crystal	symmetry	system	functional	remark	result
zinc-blende gallium arsenide	-	oxygen in an interstitial position (O(i))	r2SCAN with HSE06 band edges	a lower state may be missing; a further charge may be stable; a charge may not be stable	highest stable charge 0.00 e; lowest stable charge -2 e
Zr5Sb3S	P63/mcm	structure optimized with r2SCAN	HSE06 + Boltzmann transport with a constant relaxation time	the same calculation in r2SCAN missed its lab check on Hall coefficients for a constant mean free path; a component's sign depends on the scattering that is assumed; so anisotropic that a polycrystal's value can lie far from the mean	ordinary weak-field Hall coefficient at 295 K (negative if electron-like) (field along a) -1.39 ×10⁻¹⁰ m³/C; ordinary weak-field Hall coefficient at 295 K (negative if electron-like) (field along c) 9.04 ×10⁻¹⁰ m³/C; ordinary weak-field Hall coefficient at 295 K (negative if electron-like) (averaged over directions) 2.09 ×10⁻¹⁰ m³/C
Nb–ligand bond breaking in Nb(N(CH3)2)5* to form Nb(N(CH3)2)4* and N(CH3)2* on the Si-terminated NbSi2(10-12) slab	-	-	rev-vdW-DF2	this method missed its lab check; an earlier saddle may be higher	activation barrier from the adsorbed reactant 0.25 eV; energy of the transition state relative to the gas-phase reactant -0.71 eV
amorphous In-Zn mixed oxide with a molar In-to-Zn ratio of 1:1	-	In atom (bonded to 5 O; to 4 O without the defect; 2.70 Å from the defect) at interstitial H (charge +1; as a hydroxyl; nearest metals Zn at 2.3 Å, Zn at 2.5 Å, In at 2.7 Å, Zn at 2.7 Å and In at 2.9 Å)	r2SCAN	not checked against measurements; a learned potential made the glass; includes a lasting rearrangement of the glass; without the cell's charged background, about 0.2 eV higher per unit of positive charge; with the core hole its sign may differ	initial-state In 1s binding-energy shift (relative to its element's mean in the defect-free film) 0.28 eV; initial-state In 1s binding-energy shift (relative to the same atom without the defect) 0.04 eV